loss of one H atom from adsorbed HCOOH to the Ir(100) surface, leaving COOH* and H* by rev-vdW-DF2 => C–H distance in the transition state, breaking bond 1.18 angstrom, ν‡ (magnitude of the imaginary frequency, fixed slab) 348 cm⁻¹, Q_ads^TS (Bader, net) -0.24 e, ZPE(TS) − ZPE(reactant state) -0.08 eV
the reaction Rh(hfac)(CO)2* → Rh(CF3C(O)CC(CF3)O)(CO)2* + H* on Rh(111) precovered with 11.4 Al per nm², 1.57 nm² cell, hfac: hexafluoroacetylacetonate by rev-vdW-DF2 (remark: the layer has a lower arrangement that the search missed; the surface itself rearranges; the layer rearranges into a higher form than its reference, and a lower one may exist; the search may have missed a lower arrangement of the layer) => C–H distance in the transition state, breaking bond 1.85 angstrom, ν‡ (magnitude of the imaginary frequency, fixed slab) 950 cm⁻¹, Q_ads^TS (Bader, net) -5.50 e, ZPE(TS) − ZPE(reactant state) -0.27 eV